Compound  Space group  experiment  Theory  Result
YFeIr  Imma, No. 74  -  r²SCAN  formation energy -0.6 eV/atom
NiGaO3  Ibca, No. 73  -  r²SCAN+U  density 6.03 g/cm³
CoAs2  Pnnm  CoAs2 (P21/c): band gap 0.35 eV (thermal gap, approximate)  r²SCAN  calculated band gap 0.0 eV
K2GeO2S  Cmcm, No. 63  -  r²SCAN+rVV10  calculated band gap 3.5 eV
Cs2Fe2VO5(PO4)  C2/m, No. 12  -  r²SCAN+U  formation energy -2.2 eV/atom
Bi4O5S  Cc  -  r²SCAN+rVV10  density 9.11 g/cm³; energy above competing phases 20 meV/atom; cohesive energy 3.96 eV/atom
La4Nb6O19  I23, No. 197  -  r²SCAN  volume 13 Å³/atom
Bi8IrO15  P1, No. 1  -  r²SCAN  bulk modulus 42 GPa
Ta2Au2Ge  P4/m, No. 83  -  r²SCAN  net magnetic moment 0.0 μB/atom
Na2MgS2  Ibam  -  r²SCANh  calculated least direct gap 4.02 eV; density 1.99 g/cm³; energy above competing phases 27 meV/atom
Sm2CrNiSi4(010) surface  Pmmn, No. 59  -  r²SCAN  surface energy 1.5 J/m2
InNb3O6  P21  -  r²SCAN  density 5.96 g/cm³; energy above competing phases 55 meV/atom; cohesive energy 6.33 eV/atom; states at Fermi level 0.03 per eV per atom